Calculated properties

When Ti6C (titanium carbide) in P-31m, #162 is calculated with r²SCAN, the mass per unit volume is 4.49 g cm⁻³, the formation energy ΔEcp relative to the most competing phases is 68 meV/atom, the crystal binding energy relative to isolated atoms is 5.36 eV/atom and the DOS at the Fermi level is 0.57 per eV per atom.
When YTi5N4 (yttrium titanium nitride) in C2/m, #12 is calculated with r²SCAN, the mass per unit volume is 5.14 g cm⁻³, the formation energy ΔEcp relative to the most competing phases is 180 meV/atom, the crystal binding energy relative to isolated atoms is 6.16 eV/atom and the DOS at the Fermi level is 0.42 per eV per atom.
When Sm10Te19 (samarium telluride) in P4_2/n, #86 is calculated with r2SCAN+rVV10, the mass per unit volume is 7.43 g cm⁻³ and the formation energy ΔEcp relative to the most competing phases is -12 meV/atom.
We ran r²SCAN on Tl2Ca3Cl8 (thallium calcium chloride) in C2/m, #12 and found that its mass per unit volume is 3.20 g cm⁻³, its formation energy ΔEcp relative to the most competing phases is 23 meV/atom and its crystal binding energy relative to isolated atoms is 3.84 eV/atom.